crystal	symmetry	theory	result
cubic Cr2Ru	Fd-3m	r2SCAN+SOC	density of states N(E) averaged over approximately EF ± 0.4 eV 0.798 states/eV per atom
monoclinic HfTiPd4O12	C2/m	DD-RSH-CAM	computed band gap 2.71 eV